- AgCsTe2 in No. 12: r2SCAN+rVV10 density-of-states mass of conduction electrons 1.0 m₀, effective DOS N_c (T = 300 K) 2.6e+19 cm⁻³, energy separation between the two lowest conduction bands 0.80 eV, m_h* 0.43 m₀, hole density-of-states effective mass 0.74 m₀, N_v at room temperature 1.6e+19 cm⁻³
- La3As2O7Br in No. 136: r2SCAN meta-GGA density-of-states mass of conduction electrons 1.0 m₀, effective DOS N_c (T = 300 K) 2.5e+19 cm⁻³, energy separation between the two lowest conduction bands 0.23 eV, m_h* 1.3 m₀, hole density-of-states effective mass 1.5 m₀, N_v at room temperature 4.7e+19 cm⁻³
- V3CuO8 in No. 2: r2SCAN meta-GGA density-of-states mass of conduction electrons 3.0 m₀, effective DOS N_c (T = 300 K) 1.3e+20 cm⁻³, energy offset of the next same-spin conduction band 0.08 eV, E_CBM(opposite spin) − E_CBM 0.44 eV, m_h* 2.9 m₀, hole density-of-states effective mass 2.9 m₀
- Ca3TeO4Br2 in No. 38: r2SCAN meta-GGA density-of-states mass of conduction electrons 1.1 m₀, effective DOS N_c (T = 300 K) 3e+19 cm⁻³, energy separation between the two lowest conduction bands 0.33 eV, m_h* 3.5 m₀, hole density-of-states effective mass 5.0 m₀, N_v at room temperature 2.8e+20 cm⁻³
- WOF3 in P212121: r2SCAN+U density-of-states mass of conduction electrons 7.0 m₀, effective DOS N_c (T = 300 K) 4.6e+20 cm⁻³, energy offset of the next same-spin conduction band 0.61 eV, m_h* 21 m₀, hole density-of-states effective mass 13 m₀, N_v at room temperature 1.1e+21 cm⁻³
- MoBaO4 in No. 141: r2SCAN meta-GGA density-of-states mass of conduction electrons 1.1 m₀, effective DOS N_c (T = 300 K) 3.1e+19 cm⁻³, energy separation between the two lowest conduction bands 0.63 eV, m_h* 4.0 m₀, hole density-of-states effective mass 13 m₀, N_v at room temperature 1.2e+21 cm⁻³
- Pb2LiCsBr6 in No. 146: r2SCAN+rVV10 density-of-states mass of conduction electrons 2.3 m₀, effective DOS N_c (T = 300 K) 8.8e+19 cm⁻³, energy separation between the two lowest conduction bands 0.03 eV, m_h* 0.68 m₀, hole density-of-states effective mass 0.65 m₀, N_v at room temperature 1.3e+19 cm⁻³
- C12H12N2Te2 in No. 2: r2SCAN+rVV10 density-of-states mass of conduction electrons 2.3 m₀, effective DOS N_c (T = 300 K) 9e+19 cm⁻³, energy separation between the two lowest conduction bands 0.70 eV, m_h* 1.4 m₀, hole density-of-states effective mass 3.3 m₀, N_v at room temperature 1.5e+20 cm⁻³
- KNaCo2Br8 in P1: r2SCAN+U+rVV10 density-of-states mass of conduction electrons 8.4 m₀, effective DOS N_c (T = 300 K) 6.2e+20 cm⁻³, energy offset of the next same-spin conduction band 0.11 eV, m_h* 7.6 m₀, hole density-of-states effective mass 9.7 m₀, N_v at room temperature 7.6e+20 cm⁻³
- KBeInF6 in P21/m: r2SCAN meta-GGA density-of-states mass of conduction electrons 0.74 m₀, effective DOS N_c (T = 300 K) 1.6e+19 cm⁻³, energy separation between the two lowest conduction bands 2.11 eV, m_h* 11 m₀, hole density-of-states effective mass 11 m₀, N_v at room temperature 9.4e+20 cm⁻³
- Cu2K2GeS4 in No. 13: r2SCAN meta-GGA density-of-states mass of conduction electrons 0.46 m₀, effective DOS N_c (T = 300 K) 7.9e+18 cm⁻³, energy separation between the two lowest conduction bands 0.37 eV, m_h* 2.8 m₀, hole density-of-states effective mass 8.5 m₀, N_v at room temperature 6.2e+20 cm⁻³
- AlPO4 in Ima2: r2SCAN meta-GGA density-of-states mass of conduction electrons 0.62 m₀, effective DOS N_c (T = 300 K) 1.2e+19 cm⁻³, energy separation between the two lowest conduction bands 1.02 eV, m_h* 5.2 m₀, hole density-of-states effective mass 7.3 m₀, N_v at room temperature 4.9e+20 cm⁻³